Simulation summary

Task: estimate the HSE06 result for Ni$_6$Pd$_3$Pt (#6).
Answer: calculated band gap 0.00 eV

Task: estimate the r2SCAN result for Ba$_2$Cu$_3$O$_5$ (#71).
Answer: density of states within about 0.2 eV of the Fermi level 0.287 states/eV per atom

Q: What does r2SCAN give for Sc2MoO6 (P42/mnm) (remark: doubtful: two programs disagree under PBEsol)?
A: The electron effective mass is 3.41 m_e.

Task: estimate the r2SCAN+rVV10+SOC result for the (010) face of In$_2$N$_3$Sc (#71) (thickness t = 7.0 Å).
Answer: ionization potential 4.28 eV

Q: What does r2SCAN+rVV10 give for a neutral Mo-on-Te antisite (site 1 of 3) in Mo4SSe4Te3 (Cm) (24-atom cell)?
A: The calculated gap between filled and empty levels is 0.000 eV.

Q: What does rMS-RPBEl give for a platinum-for-copper substitution in CuGaMg$_2$S$_4$ (#121) (site fraction 1/5)?
A: The net spin moment of the cell is 0.999 μB and the largest spin moment on one atom is 0.489 μB.

Q: What does PBEsol give for Ti substituting for Cr in Ta2Cr (I4/mmm) (1 in 9)?
A: The density of states within about 0.4 eV of the Fermi level is 1.131 states/eV per atom.

Task: estimate the PBEsol result for a zirconium-for-lanthanum substitution in CCoLa (#131) (site fraction 1/8).
Answer: substitution energy -0.35 eV

Q: What does vdW-DF-cx give for a neutral Mn vacancy in CrMn2Ga (Fm-3m) (32-atom cell) (remark: doubtful: the cell, or its vacuum, may be too small for this result)?
A: The net spin moment of the cell is 8.796 μB and the largest spin moment on one atom is 1.701 μB.

Q: What does HSE06 give for the (010) face of Ag$_2$Ba$_3$Sn$_2$ (#12) (thickness t = 4.9 Å)?
A: The work function is 1.60 eV.

Q: What does MACE-MPA-0 (machine-learned potential) give for As$_2$BaIr$_2$ (#139)?
A: The lowest optical phonon at the zone centre (negative if imaginary) is 50.97 cm⁻¹.

Q: What does HSE06 give for BaO$_6$PdSb (#149) (remark: doubtful: it includes the strain energy of another functional's geometry)?
A: The formation energy is -1.23 eV/atom.